Calculated properties

| crystal | space group | system | method | remark | E$_{vac}$ − E$_{CBM}$ [eV] | experimental value |
|---|---|---|---|---|---|---|
| rock-salt KCl | Fm-3m | (001) surface, 15.6 Å film | PBEsol | - | 1.21 | KCl (Fm-3m): electron affinity 0.4 eV |
| AlBN$_2$ | R3m | (11$\bar{2}$0) face, 4.3 Å film | rSCAN | - | 3.46 | - |
| MoO$_3$-II | - | two-dimensional structure, 1 layer | HSE06@PBE | - | 6.33 | MoO3 (Pnma): electron affinity 6.4 eV |
| 15R-ZnS | R3m | (11$\bar{2}$0) face, 5.7 Å film | PBE+D3 | - | 3.20 | ZnS (phase not stated): electron affinity 3.9 eV (300 K) |
| rutile HfO$_2$ | - | (0 0 1) face, 8.0 Å film | LDA | - | 2.42 | HfO2 (phase not stated): electron affinity 2.5 eV |
| LuN | - | (001) film, about 10 Å thick | PBE | - | 2.97 | - |
| WSSe | R3m | sheet, 2 layers | r2SCAN | doubtful | 3.34 | - |
| NaH | Fm$\bar{3}$m | (0 0 1) face, 7.2 Å film | rSCAN | - | 0.84 | - |
| alpha-NaVO$_3$ | C2/c | (0 0 1) face, 8.3 Å film | PBEsol | - | 4.23 | - |
| InGaSeTe | P3m1 | two-dimensional structure, 1 layer | HSE06@PBE | doubtful | 4.46 | - |
| thortveitite-type In2Ge2O7 | C2/m | (110) surface, 10.6 Å film | PBE | - | 5.88 | - |
| HfZrO$_4$ | P2$_1$/m | (0 1 0) face, 7.1 Å film | PBEsol | - | 2.36 | - |
| orthorhombic MgGeN2 | Pna21 | (100) surface, 5.5 Å film | PW91 | - | 3.16 | - |
| Ga$_6$Te$_5$Se | - | two-dimensional structure | LDA | doubtful | 3.96 | - |
| SnSi$_2$Ge$_3$ | P3m1 | (11$\bar{2}$0) face, 8.0 Å film, hydrogen-capped | r2SCAN | - | 3.25 | - |
| Al$_2$NP | R3m | (11$\bar{2}$0) face, 5.2 Å film | HSE06 | - | 4.08 | - |
| GeBiSbTe4 | No. 160 | ultrathin sheet, 2 layers | LDA | doubtful | 4.41 | - |
| SiS2 | P42/nmc | sheet, 2 layers | LDA | - | 4.29 | - |
| Sn$_3$GeSe$_8$ | P2/m | two-dimensional structure, 2 layers | revPBE+D3(BJ) | - | 5.22 | - |
| 3C-SiC | - | (1 1 0) face, 4.6 Å film, hydrogen-capped | PBEsol | - | 2.68 | - |
| TiSiC$_2$ | P3m1 | (11$\bar{2}$0) face, 9.7 Å film | PBEsol | - | 3.36 | - |
| In$_3$P$_2$As | I$\bar{4}$m2 | (1 0 0) face, 4.3 Å film | PBE | - | 3.60 | - |
| geikielite (MgTiO$_3$) | - | (0001) face, 13.9 Å film | PBEsol | - | 2.35 | - |
| SrCl$_2$ | Pnnm | (1 0 0) face, 13.2 Å film | PBEsol | - | 2.48 | - |